Simulation summary

| Compound | Space group | Theory | Result |
|---|---|---|---|
| CsK2GaSb2 | Ibam, orthorhombic | r2SCAN+rVV10 | NN Ga–Sb separation 2.75 Å; NN K–Sb separation 3.41 Å; Cs–Cs nearest-neighbor distance 3.67 Å |
| Au2GeSb | R-3m, rhombohedral | r2SCAN | NN Au–Ge separation 2.68 Å; NN Au–Sb separation 2.86 Å |
| C28H24Cu2N6O12 | P-1, triclinic | r2SCAN+rVV10 | NN H–O separation 0.99 Å; NN H–C separation 1.08 Å; NN N–O separation 1.24 Å; NN C–O separation 1.25 Å; NN N–C separation 1.32 Å; C–C nearest-neighbor distance 1.36 Å |
| Yb2CuGe6 | C2/m, monoclinic | r2SCAN | NN Cu–Ge separation 2.39 Å; Ge–Ge nearest-neighbor distance 2.46 Å; NN Yb–Ge separation 2.98 Å |
| LiBa2EuCu4O8 | Amm2 | r2SCAN | NN Cu–O separation 1.82 Å; NN Li–O separation 1.90 Å; NN Eu–O separation 2.39 Å; NN Ba–O separation 2.72 Å |
| NaYGe2O6 | C2/c, monoclinic | r2SCAN | NN Ge–O separation 1.71 Å; NN Y–O separation 2.16 Å; NN Na–O separation 2.43 Å |
| Rb2BiF7 | C2/c, monoclinic | r2SCAN | NN Bi–F separation 2.05 Å; NN Rb–F separation 2.78 Å |
| Mg2Pt9Ga | P4/mmm, tetragonal | r2SCAN | NN Pt–Ga separation 2.76 Å; Pt–Pt nearest-neighbor distance 2.76 Å; NN Mg–Pt separation 2.77 Å |
| WPt6Cu5 | Cmmm, orthorhombic | r2SCAN | NN W–Pt separation 2.64 Å; NN Pt–Cu separation 2.65 Å |
| Mg3Ga12Sn | P4/mmm, tetragonal | r2SCAN | Ga–Ga nearest-neighbor distance 2.89 Å; NN Ga–Sn separation 2.89 Å; NN Mg–Ga separation 2.89 Å |
| Ni2CuGe4 | R-3m, rhombohedral | r2SCAN | NN Ni–Ge separation 2.37 Å; NN Ni–Cu separation 2.42 Å |
| TlAlV2O8 | C2/m, monoclinic | r2SCAN | NN V–O separation 1.65 Å; NN Al–O separation 1.88 Å; NN Tl–O separation 2.24 Å |
| La2Pd5Cu5 | Pmmm, orthorhombic | r2SCAN | Cu–Cu nearest-neighbor distance 2.55 Å; NN Pd–Cu separation 2.61 Å; NN La–Pd separation 2.94 Å |
| KCu4AsS4 | P21, monoclinic | r2SCAN | NN Cu–S separation 2.19 Å; NN As–S separation 2.25 Å; NN K–S separation 3.13 Å |
| Mg4GaBi2 | P1, triclinic | r2SCAN | NN Mg–Ga separation 2.73 Å; NN Mg–Bi separation 2.94 Å; NN Ga–Bi separation 2.95 Å |
| Ba3In4Al2 | C2/m, monoclinic | r2SCAN | NN In–Al separation 2.71 Å; NN Ba–Al separation 3.77 Å; NN Ba–In separation 3.77 Å |